According to binary-encounter-Bethe (BEB) theory on Hartree-Fock orbitals with an ωB97M-V threshold, gaseous InHCl2 (name: dichlorohydridoindium) (remark: not checked against measurements) has an electron-impact ionisation rate coefficient for Maxwellian electrons at kT = 2 eV of 1.7e-16 m³/s, an electron-impact ionisation rate coefficient for Maxwellian electrons at kT = 3 eV of 1.7e-15 m³/s, an electron-impact ionisation rate coefficient for Maxwellian electrons at kT = 5 eV of 1.3e-14 m³/s and an electron-impact ionisation rate coefficient for Maxwellian electrons at kT = 10 eV of 7.1e-14 m³/s.
At the binary-encounter-Bethe (BEB) theory on Hartree-Fock orbitals with an ωB97M-V threshold level, gaseous V(O)Me3 (name: trimethyloxovanadium) (remark: not checked against measurements; Hartree-Fock's electronic state may differ from DFT's) shows an electron-impact ionisation rate coefficient for Maxwellian electrons at kT = 2 eV of 2.8e-16 m³/s, an electron-impact ionisation rate coefficient for Maxwellian electrons at kT = 3 eV of 2.4e-15 m³/s, an electron-impact ionisation rate coefficient for Maxwellian electrons at kT = 5 eV of 1.7e-14 m³/s and an electron-impact ionisation rate coefficient for Maxwellian electrons at kT = 10 eV of 9.1e-14 m³/s.
At the binary-encounter-Bethe (BEB) theory on Hartree-Fock orbitals with an ωB97M-V threshold level, gaseous Mg(OH)(OEt) (name: ethoxo(hydroxo)magnesium) (remark: not checked against measurements) shows an electron-impact ionisation rate coefficient for Maxwellian electrons at kT = 2 eV of 3.1e-16 m³/s, an electron-impact ionisation rate coefficient for Maxwellian electrons at kT = 3 eV of 2.4e-15 m³/s, an electron-impact ionisation rate coefficient for Maxwellian electrons at kT = 5 eV of 1.5e-14 m³/s and an electron-impact ionisation rate coefficient for Maxwellian electrons at kT = 10 eV of 7.8e-14 m³/s.
According to binary-encounter-Bethe (BEB) theory on Hartree-Fock orbitals with an ωB97M-V threshold, gaseous GeH4 (name: germane) (remark: not checked against measurements) has an electron-impact ionisation rate coefficient for Maxwellian electrons at kT = 2 eV of 1.2e-16 m³/s, an electron-impact ionisation rate coefficient for Maxwellian electrons at kT = 3 eV of 1.2e-15 m³/s, an electron-impact ionisation rate coefficient for Maxwellian electrons at kT = 5 eV of 8.3e-15 m³/s and an electron-impact ionisation rate coefficient for Maxwellian electrons at kT = 10 eV of 4.3e-14 m³/s.
According to binary-encounter-Bethe (BEB) theory on Hartree-Fock orbitals with an ωB97M-V threshold, gaseous CoS2 (name: cobalt disulfide) (remark: not checked against measurements; Hartree-Fock's electronic state may differ from DFT's; a ground state's spin is unsure) has an electron-impact ionisation rate coefficient for Maxwellian electrons at kT = 2 eV of 4.7e-16 m³/s, an electron-impact ionisation rate coefficient for Maxwellian electrons at kT = 3 eV of 3.4e-15 m³/s, an electron-impact ionisation rate coefficient for Maxwellian electrons at kT = 5 eV of 1.9e-14 m³/s and an electron-impact ionisation rate coefficient for Maxwellian electrons at kT = 10 eV of 8.6e-14 m³/s.
According to binary-encounter-Bethe (BEB) theory on Hartree-Fock orbitals with an ωB97M-V threshold, gaseous Nb(NtBu)Br (name: bromo(tert-butylimido)niobium) (remark: not checked against measurements; Hartree-Fock's electronic state may differ from DFT's) has an electron-impact ionisation rate coefficient for Maxwellian electrons at kT = 2 eV of 1e-15 m³/s, an electron-impact ionisation rate coefficient for Maxwellian electrons at kT = 3 eV of 6.3e-15 m³/s, an electron-impact ionisation rate coefficient for Maxwellian electrons at kT = 5 eV of 3.5e-14 m³/s and an electron-impact ionisation rate coefficient for Maxwellian electrons at kT = 10 eV of 1.6e-13 m³/s.
According to binary-encounter-Bethe (BEB) theory on Hartree-Fock orbitals with an ωB97M-V threshold, gaseous BaCl (name: barium monochloride) (remark: not checked against measurements; too low, as an outer core shell is left out) has an electron-impact ionisation rate coefficient for Maxwellian electrons at kT = 2 eV of 6.8e-15 m³/s, an electron-impact ionisation rate coefficient for Maxwellian electrons at kT = 3 eV of 2e-14 m³/s, an electron-impact ionisation rate coefficient for Maxwellian electrons at kT = 5 eV of 5.5e-14 m³/s and an electron-impact ionisation rate coefficient for Maxwellian electrons at kT = 10 eV of 1.4e-13 m³/s.
At the binary-encounter-Bethe (BEB) theory on Hartree-Fock orbitals with an ωB97M-V threshold level, gaseous Hf(NEtMe) (name: (ethylmethylamido)hafnium) (remark: not checked against measurements; Hartree-Fock's electronic state may differ from DFT's) shows an electron-impact ionisation rate coefficient for Maxwellian electrons at kT = 2 eV of 3e-15 m³/s, an electron-impact ionisation rate coefficient for Maxwellian electrons at kT = 3 eV of 1.2e-14 m³/s, an electron-impact ionisation rate coefficient for Maxwellian electrons at kT = 5 eV of 4.5e-14 m³/s and an electron-impact ionisation rate coefficient for Maxwellian electrons at kT = 10 eV of 1.6e-13 m³/s.
According to binary-encounter-Bethe (BEB) theory on Hartree-Fock orbitals with an ωB97M-V threshold, gaseous IrCp(PF3) (name: (cyclopentadienyl)(trifluorophosphine)iridium) (remark: not checked against measurements; Hartree-Fock's electronic state may differ from DFT's; a ground state's spin is unsure) has an electron-impact ionisation rate coefficient for Maxwellian electrons at kT = 2 eV of 9e-16 m³/s, an electron-impact ionisation rate coefficient for Maxwellian electrons at kT = 3 eV of 5.4e-15 m³/s, an electron-impact ionisation rate coefficient for Maxwellian electrons at kT = 5 eV of 2.9e-14 m³/s and an electron-impact ionisation rate coefficient for Maxwellian electrons at kT = 10 eV of 1.4e-13 m³/s.
At the binary-encounter-Bethe (BEB) theory on Hartree-Fock orbitals with an ωB97M-V threshold level, gaseous ZnMe(NEt2) (name: (diethylamido)(methyl)zinc) (remark: not checked against measurements) shows an electron-impact ionisation rate coefficient for Maxwellian electrons at kT = 2 eV of 7.5e-16 m³/s, an electron-impact ionisation rate coefficient for Maxwellian electrons at kT = 3 eV of 4.5e-15 m³/s, an electron-impact ionisation rate coefficient for Maxwellian electrons at kT = 5 eV of 2.6e-14 m³/s and an electron-impact ionisation rate coefficient for Maxwellian electrons at kT = 10 eV of 1.3e-13 m³/s.
At the binary-encounter-Bethe (BEB) theory on Hartree-Fock orbitals with an ωB97M-V threshold level, gaseous RuHCl2 (name: dichlorohydridoruthenium) (remark: not checked against measurements; Hartree-Fock's electronic state may differ from DFT's) shows an electron-impact ionisation rate coefficient for Maxwellian electrons at kT = 2 eV of 2.1e-16 m³/s, an electron-impact ionisation rate coefficient for Maxwellian electrons at kT = 3 eV of 2e-15 m³/s, an electron-impact ionisation rate coefficient for Maxwellian electrons at kT = 5 eV of 1.4e-14 m³/s and an electron-impact ionisation rate coefficient for Maxwellian electrons at kT = 10 eV of 7.7e-14 m³/s.
At the binary-encounter-Bethe (BEB) theory on Hartree-Fock orbitals with an ωB97M-V threshold level, gaseous GaMe2(CH2tBu) (name: dimethyl(neopentyl)gallium) (remark: not checked against measurements) shows an electron-impact ionisation rate coefficient for Maxwellian electrons at kT = 2 eV of 4.5e-16 m³/s, an electron-impact ionisation rate coefficient for Maxwellian electrons at kT = 3 eV of 3.8e-15 m³/s, an electron-impact ionisation rate coefficient for Maxwellian electrons at kT = 5 eV of 2.6e-14 m³/s and an electron-impact ionisation rate coefficient for Maxwellian electrons at kT = 10 eV of 1.5e-13 m³/s.